Simulation summary

PBEsol ΔSCF on r2SCAN geometries run on zinc-blende GaAs in F-43m, Mg on Ga's site next to Se on As's site, charge 0, atom: As with 3 Ga at 2.42 to 2.43 Å and 1 Mg at 2.53 Å, 2.5 Å from the defect (remark: such values missed their lab check; one k-point can split like atoms by about 0.3 eV) finished: As 3d core-level binding energy shift from the defect-free crystal = -0.39 eV
PBEsol ΔSCF on r2SCAN geometries run on zinc-blende AlAs in F-43m, Se on As's site, charge +1, atom: As with 4 Al at 2.44 to 2.47 Å, 4.0 Å from the defect (remark: such values missed their lab check; one k-point can split like atoms by about 0.3 eV) finished: As 3d core-level binding energy shift from the defect-free crystal = 0.34 eV
r2SCAN ΔSCF run on CuAu-I ordered InGaAs2 in P-4m2, Si on In's site next to interstitial H, In and Ga in alternate (001) planes (the real alloy is mostly random), charge 0, atom: As with 1 Si at 2.39 Å, 2 Ga at 2.51 to 2.52 Å and 1 In at 2.65 Å, 2.4 Å from the defect (remark: such values missed their lab check; one k-point can split like atoms by about 0.3 eV) finished: As 3d core-level binding energy shift from the defect-free crystal = 0.26 eV, As 3d initial-state CLS vs. defect-free bulk = 0.26 eV, ΔE_B(As 3d) due to final-state effects (vs. the pristine host) = 0.00 eV